1. hydroxylated α-Al2O3(0001), with 15.3 bridging OH per nm², band of the Al-O stretch of OH bonded to two Al (mixed with the bend of OH bonded to two Al; one mode per cell) at the reacting site before the step O-H* + (O)2MoF4* → (O)3MoF3* + HF (earlier: MoF6 binds at O-H and loses F as HF, then the grafted group loses F as HF to another O-H), 1.4 nm² cell: rev-vdW-DF2 (remark: such values missed their lab check in r2SCAN+rVV10; less sure, as it couples to atoms that were held) band position (harmonic approximation) 704 cm^-1
2. beta-Ga2O3 (C2/m, No. 12), S-for-O substitution (SO), O site with Ga coordination number 3 and average bond distance 1.91 Å, supercell moment 0 μB for charge +2, 1 μB for charge +1: HSE06 (remark: one charge is never the lowest (negative U)) double donor level (2+/+) above E_v 2.07 eV, double donor level (2+/+) below E_c 2.14 eV
3. monoclinic HfO2 (P21/c, No. 14), complex formed by a W-for-Hf substitution and a La-for-Hf substitution (WHf–LaHf), charge -2, spin 3/2, about C1 symmetry, nucleus: W with 6 O at 2.03 to 2.20 Å, part of the defect and with the most spin: r2SCAN on HSE06 geometries (remark: transition-metal guests' couplings missed their lab check; the orbital term is left out, and may be large; the isotropic part lacks core polarization; in a test radical the isotropic part was over 25% off the all-electron value) anisotropic ¹⁸³W hyperfine coupling constant b (A∥ = a + 2b) 1.67 MHz
4. amorphous InGaZnO_x (In/Ga/Zn molar ratio 1/4/1), Ga atom (bonded to 5 O; 3.78 Å from the defect) at an O vacancy holding one H (charge -1; as H on metal; the missing O was bonded to 1 In, 1 Ga and 2 Zn; nearest metals Zn at 1.9 Å, Zn at 2.0 Å, Ga at 2.2 Å, In at 2.2 Å and Ga at 3.4 Å): HSE06 on r2SCAN geometries (remark: such values missed their lab check; a learned potential made the glass; metals trap two of the electrons, and in HSE06 such forms are almost never as stable as charge +1; includes a lasting rearrangement of the glass) ⁷¹Ga C_Q 12.3 MHz
5. polar o-HfO2 co-doped on the cation sublattice with Mg (3.12%) and Mo (3.12%), stress-free cell, one SQS of composition Hf30MgMoO64, uniform +P to -P reversal, polar ↔ spacer layers: r²SCAN (remark: not checked against measurements; another path to the same state is lower) polarization switching barrier 43.8 meV per formula unit
6. ZrB2 (P6/mmm), Ir on B's site: r²SCAN (remark: not checked against measurements; may not be converged with the cell's size) dissolution energy of Ir with elemental bulk Ir and B as reference states 4.36 eV
7. Cl diffusion toward the bulk at the Mo(111) surface, θ = 1.9 Cl atoms nm⁻², penetration from the preferred surface site to the preferred site 2.15–4.3 Å deep: BEEF-vdW + harmonic transition-state theory on rescaled rev-vdW-DF2 geometries and vibrations (remark: not checked against measurements; the saddle leads to a state with a displaced host atom) common logarithm of the first-order rate constant (s⁻¹) at 200 °C -81.3, common logarithm of the first-order rate constant (s⁻¹) at 300 °C -65.1, common logarithm of the first-order rate constant (s⁻¹) at 400 °C -53.8
8. monoclinic Hf0.5Zr0.5O2, space group P21/c, doped with holmium (18.8% of cation sites) and containing 4.69% compensating oxygen vacancies, unstressed, disorder represented by a single Hf13Zr13Ho6O61 quasirandom cell: r2SCAN+rVV10 (remark: not checked against measurements) B_H 180 GPa, shear modulus (Voigt–Reuss–Hill average) 86 GPa
9. Si(100)-(2×1), with one Cl on each dimer atom, etch step (*Ge)2(*SiCl)SiCl + Cl(g) → (*Ge)(*SiCl)SiCl2 + *Ge• (Cl• breaking the Si-Ge back bond, from the Si side; Ge in place of two of the site's Si neighbours), 1.18 nm² cell: HSE06-D3(BJ)//r2SCAN+rVV10 with a ωB97M-V cluster correction (remark: not checked against measurements; without the halogen atom's spin-orbit coupling) energy of adsorption before the reaction step (negative if bound) -0.12 eV
10. CZr (Fm-3m, No. 225), vacancy-mediated migration of Ir, Zr-site substitutional–vacancy pair, vacancy also on the Zr site: r²SCAN Bader charge on Ir in the most stable configuration -0.15 e, m_Ir, lowest-energy state 0 μB, relaxation volume Ω_rel of the lowest-energy state -8.8 Å^3, minimum Ir-C distance in the ground state 2.11 angstrom
11. a regular Si-O bond near the interface of SiO2 on Si(001), 0.7 Å into the amorphous SiO2 from interface 1, total charge 0, reaction: among the atoms of Si-O + HCl, a step that breaks Cl-H and forms Si-Cl and O-H: RPBE (remark: one path at one site in one model; a more direct path may be much lower; not checked against measurements) activation barrier in the forward direction 1.75 eV, E_a,rev 0.15 eV
12. indium gallium oxide (amorphous, 3 In per 1 Ga), O atom (bonded to 3 In and 1 Ga; 3.79 Å from the defect) at interstitial H (charge -1; as H on metal; nearest metals Ga at 1.6 Å, In at 2.3 Å, In at 3.0 Å, Ga at 3.4 Å and In at 3.5 Å): r²SCAN (remark: such values missed their lab check; a learned potential made the glass; usually not the lowest form at this charge; includes a lasting rearrangement of the glass) oxygen-17 quadrupolar coupling C_Q -3.18 MHz, quadrupolar asymmetry parameter η_Q 0.86